Simulation summary

R8 Si, Ga_Si (site 1 of 2), 1 in 32 | GGA-PBEsol | substitution energy: 0.5 eV
HfSnSSe₃ (P3m1, #156), Te_S, 1 in 4 | PET-OMat-S+D3(BJ) (machine-learned potential) | substitution energy: 0.8 eV
In₂O₃ (R3m, #160), Ce_In (5-fold site), 1 in 14 | PET-OMat-S+D3(BJ) (machine-learned potential) | substitution energy: -4.1 eV
Ge4SSeTe2 (Pm), Cl substituting for Se, 1 in 4 | GGA-PBEsol | substitution energy: 0.3 eV
Hf2TiC3 (P2/m), Mo substituting for Ti, 1 in 4 | PET-OMAD-S (machine-learned potential) | substitution energy: 1.3 eV
Ga₇As₃PSb₃ (P1, #1), Be_Ga (site 4 of 7), 1 in 14 | GGA-PBE (remark: doubtful) | substitution energy: 0.5 eV
Sr3Si2Sb4 (C2/c), S substituting for Sb (next to 1 Si), 1 in 16 | GGA-PBEsol | substitution energy: -1.3 eV
ordered In₀.₅Al₀.₅P₀.₅As₀.₅ (P3m1, #156), Ga_Al (site 1 of 3), 1 in 9 | GGA-PBEsol | substitution energy: 0.3 eV
ordered In₀.₅Ga₀.₅N (Cm, #8), Ge_Ga (site 2 of 3), 1 in 9 | PET-MAD-S 1.6 (machine-learned potential) | substitution energy: 0.5 eV
MgRuSn₄ (I4/mcm, #140), Pt_Ru, 1 in 4 | SevenNet-0 (machine-learned potential) | substitution energy: -0.7 eV
Zr₆CN₃ (R3, #146), B_N (site 1 of 3), 1 in 9 | LDA (remark: doubtful: it includes the strain energy of another functional's geometry) | substitution energy: 3.7 eV
Cu (Fm-3m, #225), Zn_Cu, 1 in 27 | GGA-PBE | substitution energy: -0.3 eV
NaO4I (C2/c), F substituting for O, 1 in 16 | LAK (remark: doubtful: it includes the strain energy of another functional's geometry) | substitution energy: -1.4 eV
ordered In₀.₂₅Al₀.₇₅P₀.₅As₀.₅ (Pm, #6), Sn_P (next to 3 Al and 1 In), under +2.4% of biaxial strain in the (001) plane ({0001} on the underlying hexagonal axes), 1 in 8 | PET-OMat-S (machine-learned potential) | substitution energy: 1.9 eV
HfTiO4 (Pmn21), Sb substituting for Ti, 1 in 4 | r²SCAN (remark: doubtful: it includes the strain energy of another functional's geometry) | substitution energy: 6.6 eV
Sc2Ge2Te5 (P-3m1), As substituting for Te (next to 6 Ge), 1 in 20 | LDA | substitution energy: 0.4 eV
CdI2-type MgBr₂ (P-3m1, #164), Te_Br, under -0.5% of biaxial strain in the (0001) plane, 1 in 18 | PBE+D3(BJ) | substitution energy: 3.3 eV
Pb₃ZrTi₂O₉ (Cmm2, #35), Sb_Ti, 1 in 4 | GGA-PBE (remark: doubtful) | substitution energy: 6.5 eV
ordered NbW₀.₅Mo₀.₅Se₄ (Pmm2, #25), Cl_Se (site 2 of 4), 1 in 16 | r2SCAN+rVV10 | substitution energy: -1.2 eV
La₄Pb₃ (I-43d, #220), Ag_Pb, 1 in 12 | GGA-PBEsol | substitution energy: 1.7 eV
Ga₂Al₂N₂AsP (P2, #3), Sb_P, 1 in 4 | r²SCAN | substitution energy: 2.3 eV
HfTaC₂ (R-3m, #166), Ti_Hf, 1 in 7 | LDA | substitution energy: 0.3 eV
V₂MoO₈, Sn_V (site 2 of 2) in a sheet, 1 in 6 | GGA-PBE | substitution energy: 5.7 eV
4H-SiC, B_C (site 1 of 2), 1 in 16 | GGA-PBEsol (remark: doubtful) | substitution energy: 2.1 eV
ordered Hf₀.₄Zr₀.₂Ti₀.₄N (C2/m, #12), Mo_Ti, 1 in 6 | r²SCAN | substitution energy: 2.8 eV
akimotoite (MgSiO₃), Bi_Mg, 1 in 8 | GGA-PBEsol | substitution energy: 8.7 eV
Ti3Se4 (P63/m), P substituting for Se (4-fold site), 1 in 16 | GGA-PBEsol | substitution energy: 0.9 eV
ordered Sn₀.₂₅Si₀.₇₅ (R3m, #160), Co_Si (next to 3 Si and 1 Sn), 1 in 21 | PET-OMat-S (machine-learned potential) | substitution energy: 1.4 eV
In₂Ga₄P₃Sb₃ (Pmm2, #25), Zn_Ga (next to 4 Sb), 1 in 8 | WC (remark: doubtful: it includes the strain energy of another functional's geometry) | substitution energy: 0.4 eV
CaHF (F-43m, #216), Ba_Ca, 1 in 8 | LDA (remark: doubtful: it includes the strain energy of another functional's geometry) | substitution energy: 1.0 eV
NiFeSb (R3m, #160), Ag_Ni, 1 in 8 | r2SCAN+rVV10 (remark: doubtful: it includes the strain energy of another functional's geometry) | substitution energy: 1.9 eV
SnCuO₂ (P4mm, #99), Cd_Cu, 1 in 8 | PET-OMAD-S (machine-learned potential) (remark: doubtful: it includes the strain energy of another functional's geometry) | substitution energy: -0.9 eV